First-principles data

We ran rVV10 on triclinic ClHgI2 (#1) (remark: doubtful) and found that its harmonic mean of the directional hole effective masses is 1.750 m_e.
When orthorhombic Al4CO2S2 (#36) is calculated with GW (G0W0@r²SCAN), the calculated band-gap energy is 3.39 eV.